Calculated properties

Calculations on AlCl3 (C2/m) (+0.5% uniaxial strain along [010]) with PET-OMAD-S+D3(BJ) (machine-learned potential) yield a strain energy of 0.107 meV/atom and a σ (uniaxial, tension positive) of 0.335 GPa.
With rigid-ion Morse (force field), we obtain for rutile stannic oxide (P4_2/mnm) (+1.5% [100] uniaxial strain) a strain energy of 1.513 meV/atom and a σ (uniaxial, tension positive) of 2.739 GPa.
With PBE+D3(BJ), we obtain for hexagonal ordered In0.5Ga0.5Se (P-6m2) ((0001) in-plane biaxial strain of +1.6%, no out-of-plane cell relaxation) a strain energy of 3.774 meV/atom and an average in-plane normal stress (+ tensile, − compressive) of 1.441 GPa.
With EDIP (force field), we obtain for cubic silicon (Ia-3) (+1% equibiaxial strain in (001)) a strain energy of 0.625 meV/atom and an average in-plane normal stress (+ tensile, − compressive) of 0.536 GPa.
Calculations on tetragonal Ti3NiLa2O10 (I-4m2) ((110) in-plane biaxial strain of +3%, no out-of-plane cell relaxation) with SevenNet-0 (machine-learned potential) yield a strain energy of 19.04 meV/atom and an average in-plane normal stress (+ tensile, − compressive) of 7.692 GPa.
Calculations on monoclinic ordered Sn0.5Ge0.5Se0.25Te0.75 (Cm) (-1.6% [001] uniaxial strain) with PET-OMat-S (machine-learned potential) yield a strain energy of 0.696 meV/atom and a σ (uniaxial, tension positive) of -0.470 GPa.
With PET-OMat-S (machine-learned potential), we obtain for Sc2In2AlN5 (R3m) (+2.4% biaxial strain in the (0001) plane) a strain energy of 17.21 meV/atom and an average in-plane normal stress (+ tensile, − compressive) of 9.559 GPa.
Calculations on trigonal SiH (P-3m1) (-2% equibiaxial strain in (0001)) with rev-vdW-DF2 yield a strain energy of 5.946 meV/atom and an average in-plane normal stress (+ tensile, − compressive) of -2.925 GPa.
With PET-OMAD-S (machine-learned potential), we obtain for tetragonal BiLaK (I4/mmm) (shear strain of +2.25% between the [001] and [100] directions) a strain energy of 0.484 meV/atom and a shear stress σ_s of 0.176 GPa.
Calculations on cuprite dicopper oxide (+0.75% [001] uniaxial strain) with LDA+U yield a strain energy of 0.027 meV/atom and a σ (uniaxial, tension positive) of 0.124 GPa.
Calculations on tetragonal Zr2CN (P4/mmm) (-1.2% equibiaxial strain in (001)) with SevenNet-l3i5 (machine-learned potential) yield a strain energy of 6.001 meV/atom and an average in-plane normal stress (+ tensile, − compressive) of -6.476 GPa.
Calculations on triclinic Sn2Ge5Si5 (P1) (shear strain of +2.25% between the [010] and [001] directions) with DFT-PBEsol (remark: doubtful: it relaxed to a cell whose proportions differ from the given one's by over 8%) yield a strain energy of 1.260 meV/atom and a shear stress σ_s of 0.765 GPa.
With PET-OMAD-S (machine-learned potential), we obtain for MnP-type platinum silicide (-1.6% [001] uniaxial strain) a strain energy of 2.350 meV/atom and a σ (uniaxial, tension positive) of -3.212 GPa.
With DFT-PBEsol, we obtain for c-boron phosphide ((001) in-plane biaxial strain of +2.25%, no out-of-plane cell relaxation) a strain energy of 14.78 meV/atom and an average in-plane normal stress (+ tensile, − compressive) of 8.514 GPa.
Calculations on monoclinic CoCuSr4N4 (C2/m) (-0.5% equibiaxial strain in (001)) with DFT-r2SCAN yield a strain energy of 0.485 meV/atom and an average in-plane normal stress (+ tensile, − compressive) of -0.727 GPa.
Calculations on GaAl2P3 (P3m1) (-1% biaxial strain in the (11-20) plane) with PET-OMAD-S (machine-learned potential) yield a strain energy of 2.077 meV/atom and an average in-plane normal stress (+ tensile, − compressive) of -1.652 GPa.
Calculations on half-Heusler BiCoZr (+0.75% [110] uniaxial strain) with DFT-r2SCAN yield a strain energy of 0.533 meV/atom and a σ (uniaxial, tension positive) of 1.215 GPa.
With PET-OMAD-S (machine-learned potential), we obtain for tetragonal ordered CsPbCl1.5Br1.5 (P-4m2) (+1% equibiaxial strain in (001)) a strain energy of 1.230 meV/atom and an average in-plane normal stress (+ tensile, − compressive) of 0.521 GPa.
With GFN1-xTB (tight binding), we obtain for tetragonal Ni4CoSi10 (I4/mmm) (-2% [100] uniaxial strain) a strain energy of 1.645 meV/atom and a σ (uniaxial, tension positive) of -0.901 GPa.
Calculations on monoclinic Hf3C2N (C2/m) (+1.5% equibiaxial strain in (010)) with PET-OMAD-S (machine-learned potential) yield a strain energy of 8.308 meV/atom and an average in-plane normal stress (+ tensile, − compressive) of 7.330 GPa.
With GFN1-xTB (tight binding), we obtain for orthorhombic AlGa2P3 (C222) ((010) in-plane biaxial strain of +3%, no out-of-plane cell relaxation) a strain energy of 17.96 meV/atom and an average in-plane normal stress (+ tensile, − compressive) of 4.063 GPa.
Calculations on rock salt indium(III) nitride (+1.5% equibiaxial strain in (001)) with GFN1-xTB (tight binding) yield a strain energy of 6.565 meV/atom and an average in-plane normal stress (+ tensile, − compressive) of 4.332 GPa.
With PET-OMAD-S (machine-learned potential), we obtain for trigonal AlNi2 (P-3m1) (+1% equibiaxial strain in (11-20)) a strain energy of 2.155 meV/atom and an average in-plane normal stress (+ tensile, − compressive) of 3.046 GPa.
With PBE+D3(BJ), we obtain for orthorhombic Mo2WNbSe8 (Pmm2) ((010) in-plane biaxial strain of +3%, no out-of-plane cell relaxation) a strain energy of 22.72 meV/atom and an average in-plane normal stress (+ tensile, − compressive) of 5.885 GPa.